Simulation summary

When BSe (boron monoselenide) [R-3m] is calculated with rev-vdW-DF2, the mean atomic volume is 16.3 Å³ per atom.
When Li1 Pt1 Ta1 Zn1 [F-43m] is calculated with DFT-LDA, the mean atomic volume is 13.9 Å³ per atom.
We ran DFT (r2SCAN) on Au1 Cu1 Ni2 Sn4 [P-3m1] and found that its mean atomic volume is 18.6 Å³ per atom.
We ran rVV10 on Br4 Ge1 Pb1 [P2/m] and found that its mean atomic volume is 32.6 Å³ per atom.
When C2 Hf7 N2 Nb1 [Pmm2] is calculated with DFT (r2SCAN), the mean atomic volume is 15.5 Å³ per atom.
When Ir10 Nb1 Zr1 [C2/m] is calculated with DFT (r2SCAN), the mean atomic volume is 14.9 Å³ per atom.
When Ge2 La2 N2 Pd1 Pt1 [P-4m2] (uniaxial [110] strain of +0.8%) is calculated with DFT (PBEsol), the mean atomic volume is 17.2 Å³ per atom.
We ran PET-OMat-S (machine-learned potential) on S1 Se2 Te3 Zn6 [Pm] ((001) in-plane biaxial strain of +1.5%) and found that its mean atomic volume is 26.4 Å³ per atom.
When TiMoAlC [P-3m1] is calculated with DFT (r2SCAN), the mean atomic volume is 13.5 Å³ per atom.
We ran DFT (r2SCAN) on RuCo3Ni3 [R3m] and found that its mean atomic volume is 11.3 Å³ per atom.
When Si4CSn3 [R3m] (at 1 GPa) is calculated with SevenNet-0 (machine-learned potential), the mean atomic volume is 22.6 Å³ per atom.
We ran DFT (PBEsol) on Ru3Al4 [R-3m] and found that its mean atomic volume is 14.6 Å³ per atom.
We ran DFT (PBEsol) on Hf4BO3 [Pm-3m] and found that its mean atomic volume is 11.9 Å³ per atom.
We ran hybrid DFT (HSE06) on S3 Sn1 [P4/nmm] and found that its mean atomic volume is 22.4 Å³ per atom.
We ran HSEsol on In1 N1 Nb3 [Cmcm] and found that its mean atomic volume is 15.5 Å³ per atom.
We ran hybrid DFT (HSE06) on LaNd2SnO [P4/mmm] and found that its mean atomic volume is 24.7 Å³ per atom.